{"formula": "aqueous [Zr(HPO4)(OH)3(H2O)2]⁻", "case": "distorted octahedral, singlet, ligand bound by 1 phosphoryl O, protonated at phosphoryl O; ligand, in any protonation state: phosphate", "xc": "B3LYP-D4/C-PCM with no outer waters", "max. harmonic vib. freq. [cm⁻¹]": 3838}
{"formula": "Y_Se point defect in suspended monolayer 1T-PtSe2", "xc": "hybrid DFT (HSE06)", "remark": "the same atoms are lower as another defect; such values missed their lab check", "transition level ε(+1/0) measured from the VBM [eV]": 0.36, "transition level ε(+1/0) measured down from the CBM [eV]": 1.62, "(+1/0) charge transition level relative to the vacuum level [eV]": -5.77, "transition level ε(0/−1) measured from the VBM [eV]": 0.90, "transition level ε(0/−1) measured down from the CBM [eV]": 1.08, "(0/-1) charge transition level relative to the vacuum level [eV]": -5.23}
{"formula": "Al2O3 in the amorphous state", "case": "reaction Al-O + HCl → Al-Cl + H-O of one molecule with one Al-O bond, at one 1.83 Å bond picked as typical, with the attacked Al bonded to 5 O, and the leaving O to 3 Al at angles of 98° and 107° to the bond, in the product", "xc": "r²SCAN+rVV10", "remark": "a learned potential made the glass; other bonds change too; the molecule falls apart with no barrier; the attacked bond doesn't fully break", "Al–O distance for the scissile bond (attacked to departing atom) [Å]": 1.98, "Al–Cl distance (attacked atom to the molecule's Cl) [Å]": 2.48, "Cl–H distance (Cl from the molecule, H the transferred atom) [Å]": 3.81, "r(leaving O···transferred H) [Å]": 0.97}
{"formula": "InP (F-43m) with Ge on 3.7% of the P sites (7.3×10²⁰ cm⁻³)", "case": "periodic array of neutral dopants, at the undoped r2SCAN+rVV10 lattice, no spin-orbit coupling", "xc": "DFT (r2SCAN)", "remark": "the same calculation in HSE06 missed its lab check", "optical band gap widening of the undoped host with the same number of holes in the rigid-band model [eV]": 0.359, "optical effective mass of the undoped host at the same hole concentration in the rigid-band approximation [m_e]": 0.517, "bare plasma energy for the same number of holes in the rigid bands of the undoped host [eV]": 1.39}
{"formula": "gaseous InH2(NEt2)", "case": "name: (diethylamido)dihydridoindium", "xc": "r²SCAN-D4//ωB97X-D3(BJ)", "remark": "not checked against measurements", "vertical ionization potential [eV]": 7.57, "adiabatic IE [eV]": 6.92, "adiabatic electron affinity [eV]": 0.60, "anion vertical detachment energy [eV]": 1.22}
{"formula": "Si", "case": "Pd on a lattice site paired with H in an interstitial position, net spin 1 μB at charge 0 and 0 μB at charge -1", "xc": "DFT (r2SCAN)", "remark": "the spin is unsure; such energies were too low in their lab check", "vertical defect-to-conduction-band transition energy, initial charge -1 [eV]": 0.30, "vertical photoluminescence energy for hole capture at charge -1 [eV]": 0.47, "E_opt (vertical), hole photoionization to the valence band from charge 0 [eV]": 0.75}
{"formula": "pristine Rh(111)", "case": "N atom (bonded to 2 C and Ta, and to Rh of the surface; one of 3 alike) of intact adsorbed Ta(NMe2)5, coverage 1.01 per nm²", "xc": "r²SCAN ΔSCF on r²SCAN+rVV10 geometries", "remark": "not checked against measurements; at best metastable, as a reacted form is lower", "core-level N 1s binding-energy shift (relative to N bonded to 2 C and Ta in gaseous Ta(NMe2)5, 1.45, 1.45 and 2.04 Å from its heavy neighbours, after adding the adsorbate-free surface's work function) [eV]": 0.71, "initial-state part of the N 1s shift (relative to N bonded to 2 C and Ta in gaseous Ta(NMe2)5, 1.45, 1.45 and 2.04 Å from its heavy neighbours, after adding the adsorbate-free surface's work function) [eV]": 3.01, "final-state (screening) part of the N 1s shift (relative to N bonded to 2 C and Ta in gaseous Ta(NMe2)5, 1.45, 1.45 and 2.04 Å from its heavy neighbours, after adding the adsorbate-free surface's work function) [eV]": -2.30}
{"formula": "amorphous In-Ga-Zn oxide (In:Ga:Zn = 2:3:1)", "case": "O atom (bonded to 1 In, 1 Ga and 1 Zn; to 1 In, 1 Ga and 2 Zn without the defect; 2.38 Å from the defect) at interstitial H (charge -1; as H on metal; nearest metals Ga at 1.5 Å, Ga at 1.9 Å, Ga at 3.1 Å, Ga at 3.6 Å and In at 3.8 Å)", "xc": "DFT (r2SCAN)", "remark": "not checked against measurements; a learned potential made the glass; usually not the lowest form at this charge; includes a lasting rearrangement of the glass; without the cell's charged background, about 0.2 eV higher per unit of positive charge; with the core hole its sign may differ", "initial-state ΔBE(O 1s) vs. the O mean in the defect-free film [eV]": -0.06, "initial-state oxygen 1s core-electron binding energy minus that of the same atom without the defect [eV]": -0.10}
{"formula": "bare W(110) surface", "case": "reaction Ru(chd)(CO)3 → C9H7O3Ru* + H* (by C-H scission; Ru(chd)(CO)3 = tricarbonyl(1,3-cyclohexadiene)ruthenium), 1.13 nm² cell", "xc": "r²SCAN+rVV10", "remark": "not checked against measurements", "reaction energy before product desorption, relative to the separated reactants [eV]": -5.69}
{"formula": "germanium (100) surface, 2×1 dimer reconstruction, with one hydrogen atom on each dimer atom", "case": "reaction Ge-H* + BCl3 → Ge-BCl2* + HCl, 1.28 nm² cell", "xc": "r²SCAN+rVV10", "remark": "this method missed its lab check on barriers", "activation barrier from the adsorbed state [eV]": 1.35, "apparent barrier (transition state vs. separated reactants) [eV]": 1.05}
{"formula": "the reaction MoO2Cl2* → MoO2Cl* + Cl* on Si-terminated Mo3Si(110)", "xc": "rev-vdW-DF2", "remark": "it probably has a faster way to split", "Mo-Cl bond length in the transition state (breaking bond) [Å]": 3.25, "imaginary frequency of the transition state (magnitude, rigid slab) [cm⁻¹]": 71, "total net Bader charge of the adsorbed species in the TS geometry [e]": -2.20, "E_ZPE(TS) − E_ZPE(IS) [eV]": -0.01}
{"formula": "loss of H⁻ from TaH2F on gas-phase electron attachment to leave neutral TaHF", "xc": "PBE0-D3(BJ)//ωB97X-D3(BJ)", "remark": "not checked against measurements; a ground state's spin is unsure", "thermodynamic energy threshold E_thr at 0 K [eV]": 2.62}
{"formula": "gas-phase reaction Ga(tBu)3 + H2O → Ga(tBu)2(OH) + isobutane", "xc": "PBE0-D3(BJ)", "remark": "not checked against measurements", "reaction enthalpy at 298 K [kJ mol⁻¹]": -104.8, "reaction entropy at a temperature of 298 K and a pressure of 1 bar [J/(mol K)]": 46}
{"formula": "HCN_ad → CN_ad + H_ad on RhSi(011) (MnP-type, Si-terminated, axes b < a < c)", "xc": "harmonic transition-state theory on optB88-vdW//rev-vdW-DF2", "remark": "the same calculation in rev-vdW-DF2 missed its lab check on barriers", "base-10 logarithm of the forward reaction rate constant in s⁻¹ at 200 °C": 4.1, "base-10 logarithm of the forward reaction rate constant in s⁻¹ at 300 °C": 5.7, "base-10 logarithm of the forward reaction rate constant in s⁻¹ at 400 °C": 6.9, "log10(k_rev/s⁻¹) at 300 °C, per site at unit coverages": 2.8, "log10 γ at 300 °C, γ = reaction probability per gas-surface collision": -2.7}
{"formula": "bare Mo(110) surface", "case": "reaction MoCl5 → MoCl4* + Cl* at a full inhibitor layer of hexafluoroacetylacetone (enol) (bound by Hhfac → C5HO2F6* + ½ H2; 2.6 per nm²), less one molecule per cell,, 1.54 nm² cell", "xc": "optB88-vdW//r²SCAN+rVV10", "remark": "not checked against measurements; other bonds change too", "reaction energy before product desorption, relative to the separated reactants [eV]": -4.86}
{"formula": "β-phase Si3N4 (0001) surface with areal densities of 6.0 NH2/nm² and 6.0 NH/nm²", "case": "band of the N-H stretch of hydrogen-bonded NH2 bonded to two Si (the higher in wavenumber of 2 such; one mode per cell) at the reacting site before the step N-MoF5* + N2H4 → N-MoF4(NHNH2)* + HF (earlier: MoF6 binds at N-H and loses F as HF; one surface proton had also moved), 1.5 nm² cell", "xc": "DFT (PBEsol)", "remark": "not checked against measurements", "infrared intensity per cell for polarization perpendicular to the surface [km/mol]": 180}
{"formula": "bare Cu(111) surface", "case": "reaction Hf(NMe2)4 → C8H23HfN4* + H* (by C-H scission; Hf(NMe2)4 = tetrakis(dimethylamido)hafnium) at a full inhibitor layer of butyl(dimethylamino)dimethylsilane (bound by SiMe2(nBu)(NMe2) → SiC8H20N* + ½ H2; 1.3 per nm²), 1.48 nm² cell", "xc": "r²SCAN+rVV10", "transition-state Bader charge of the reacting Cu atom [e]": 0.08, "transition-state Bader charge of the reacting C atom [e]": 0.54, "transition-state Bader charge of the reacting H atom [e]": -0.26}
{"formula": "substrate-free ZrO2 film 5 cation layers thick, cut parallel to the (211) plane of the antipolar Pbca crystal", "case": "indexed on a 10.1 × 5.3 × 5.1 Å cell, at +3% biaxial strain, bare", "xc": "r²SCAN+rVV10", "remark": "not checked against measurements", "mean cation q_Bader (cation layer 1 from the surface, two-face average) [e]": 2.63, "mean cation q_Bader (cation layer 2 from the surface, two-face average) [e]": 2.67, "mean cation q_Bader (cation layer 3 from the surface, two-face average) [e]": 2.68}
{"formula": "InGaZnO4 in the amorphous state", "case": "Zn atom (neighbours O at 1.86, 1.88 and 1.98 Å; nearest metal Zn at 2.89 Å; 2.18 Å from the defect) at an O vacancy (charge +1; the missing O was bonded to 2 In, 1 Ga and 1 Zn; nearest metals Zn at 2.2 Å, In at 2.2 Å, In at 2.4 Å, Ga at 2.8 Å and Zn at 3.2 Å)", "xc": "DFT (r2SCAN)", "remark": "a learned potential made the glass; it may ionize in a larger cell; this form is never the stable one in HSE06", "spin-up minus spin-down s-electron count in the atomic PAW sphere [electrons]": 0.008, "spin-up minus spin-down p occupancy of the atom's PAW sphere [electrons]": 0.011, "n_d↑ − n_d↓ in the atom's PAW sphere [electrons]": 0.009}
{"formula": "SiTi", "sg": "Pnma, No. 62", "case": "randomly placed interstitial O atoms, 3.1 per 100 lattice sites, atoms at rest, averaged over directions", "xc": "PBEsol + Kubo-Greenwood", "remark": "not checked against measurements; may be somewhat high, as the method gives the perfect crystal a resistivity too; the host has few or slow carriers, so it may be off severalfold", "residual (zero-temperature) resistivity [uOhm cm]": 127, "residual resistivity per unit defect concentration [μΩ cm per % of sites]": 41}
{"formula": "the gas-phase ligand exchange ZrF4 + AlI3 → ZrF3I + AlFI2", "xc": "collision-limit rate theory on PBE0-D3(BJ)//ωB97X-D3(BJ)", "remark": "not checked against measurements; no saddle was found, and the real rate may be far lower; the pair may be trapped as a complex", "log10 k_∞ at 100 °C (upper limit, k_∞ in cm³ molecule⁻¹ s⁻¹)": -10.1, "log10 k_∞ at 200 °C (upper limit, k_∞ in cm³ molecule⁻¹ s⁻¹)": -9.9, "log10 k_∞ at 300 °C (upper limit, k_∞ in cm³ molecule⁻¹ s⁻¹)": -9.8, "log10 k_∞ at 400 °C (upper limit, k_∞ in cm³ molecule⁻¹ s⁻¹)": -9.7}
{"formula": "single gas-phase pair of neutral I and Bi atoms", "case": "lowest electronic state found", "xc": "scalar-relativistic r²SCAN", "highest occupied molecular orbital (HOMO) energy at r = 0.9 Å [eV]": -2.42, "highest occupied molecular orbital (HOMO) energy at r = 1 Å [eV]": -2.74, "highest occupied molecular orbital (HOMO) energy at r = 1.1 Å [eV]": -3.02, "highest occupied molecular orbital (HOMO) energy at r = 1.2 Å [eV]": -3.28, "highest occupied molecular orbital (HOMO) energy at r = 1.3 Å [eV]": -3.50, "highest occupied molecular orbital (HOMO) energy at r = 1.4 Å [eV]": -3.67}
{"formula": "gas-phase reaction Cu(acac) + H2O → Cu(OH) + Hacac", "case": "acac: acetylacetonato", "xc": "PBE0-D3(BJ)", "remark": "not checked against measurements", "reaction enthalpy at 298 K [kJ mol⁻¹]": 108.4, "reaction entropy at a temperature of 298 K and a pressure of 1 bar [J/(mol K)]": 34}
{"formula": "gas-phase reaction MoCl3(NMe2)2 → MoCl3(NMe2) + NMe2", "xc": "ωB97M-V//PBE0-D3(BJ)", "remark": "not checked against measurements; unsure, as CCSD(T) disagrees", "reaction enthalpy for bond cleavage at 298 K [kJ mol⁻¹]": 175.2, "ΔG_rxn at 298 K and 1 bar [kJ mol⁻¹]": 118, "ΔG_rxn at 500 K and 1 bar [kJ mol⁻¹]": 80, "ΔG_rxn at 700 K and 1 bar [kJ mol⁻¹]": 43}
{"formula": "In-Ga-Zn oxide (amorphous, 3:1:2 metal atomic ratio)", "case": "In atom (bonded to 6 O; 3.69 Å from the defect) at an O vacancy holding one H (charge +1; as H on metal; the missing O was bonded to 3 In and 1 Zn; nearest metals Zn at 2.0 Å, In at 2.2 Å, In at 2.5 Å, In at 2.5 Å and In at 3.6 Å)", "xc": "DFT (r2SCAN)", "remark": "such values missed their lab check, which had only other elements; a learned potential made the glass", "C_Q(¹¹⁵In) [MHz]": 114, "asymmetry parameter of the nuclear quadrupole interaction": 0.80}
{"formula": "one silver atom on an unsupported 1T-phase SnS2 monolayer with one sulfur vacancy on the upper side", "case": "at the transition state for passing through", "xc": "r²SCAN+rVV10", "out-of-plane position relative to the sheet center plane [Å]": 0.41, "Ag Bader charge [e]": 0.03, "Hirshfeld spin moment of Ag [μB]": 0.11, "M_tot [μB]": 1, "closest Ag–Sn distance [Å]": 2.54, "closest Ag–S distance [Å]": 2.67}
{"formula": "an adlayer of dmap on Ni(111)", "case": "0.85 nm² cell, dmap: 1-dimethylamino-2-propoxide", "xc": "RPBE//rev-vdW-DF2", "remark": "not checked against measurements", "mean energy of formation per adspecies at a surface density of 1.2 nm⁻², relative to CH4, H2O, NH3 and H2 gases [eV]": 5.97, "mean energy of formation per adspecies at a surface density of 2.4 nm⁻², relative to CH4, H2O, NH3 and H2 gases [eV]": 6.20, "mean energy of formation per adspecies at a surface density of 3.5 nm⁻², relative to CH4, H2O, NH3 and H2 gases [eV]": 6.76, "mean energy of formation per adspecies at a surface density of 4.7 nm⁻², relative to CH4, H2O, NH3 and H2 gases [eV]": 7.16}
{"formula": "(Zn, Hf)-codoped AlN in the rocksalt structure (12.5% and 12.5% of cation sites, respectively)", "case": "stress-free, one quasi-random Al36Zn6Hf6N48 cell", "xc": "DFT (r2SCAN)", "remark": "not checked against measurements", "lattice parameter a [Å]": 4.167}
{"formula": "gaseous WO2(OiPr)2", "xc": "PBE0-D3(BJ)", "minimum W-O distance from the central atom to a ligand [Å]": 1.706, "longest tungsten-oxygen distance from centre to ligand [Å]": 1.854, "q(W) of the central atom, IAO [e]": 1.92, "net Bader charge on the W center [e]": 2.94}
{"formula": "an O vacancy in amorphous Ga-Zn oxide (Ga:Zn = 1:2)", "case": "156-atom sample no. 5", "xc": "r²SCAN + transition-state theory", "remark": "a learned potential made the glass; not checked against measurements", "log₁₀(D / cm² s⁻¹) at 100 °C for E_F = E_CBM, including trapping at q = 0": -19.8, "log₁₀(D / cm² s⁻¹) at 200 °C for E_F = E_CBM, including trapping at q = 0": -15.6, "log₁₀(D / cm² s⁻¹) at 300 °C for E_F = E_CBM, including trapping at q = 0": -12.8, "log₁₀(D / cm² s⁻¹) at 400 °C for E_F = E_CBM, including trapping at q = 0": -10.9}
{"formula": "CuAu-ordered GaAlAs2", "sg": "P-4m2", "case": "Er on Al's site, an ordered alloy", "xc": "DD-RSH-CAM", "sole stable charge state [e]": 0.00}
{"formula": "Pca2₁ ZrO2 with 3.12% Sr on cation sites, compensated by vacancies on 1.56% of O sites", "case": "(001) film at -1% biaxial strain, one quasi-random Zr31SrO63 cell, uniform polarization reversal with oxygen crossing the cation planes, through Pbcm", "xc": "DFT (r2SCAN)", "remark": "not checked against measurements", "ferroelectric switching energy barrier [meV per formula unit]": 137.6, "total energy change on polarization reversal with the dopant configuration frozen [meV per formula unit]": -0.1, "½ΔP on switching, c-axis component [μC/cm²]": 64.6}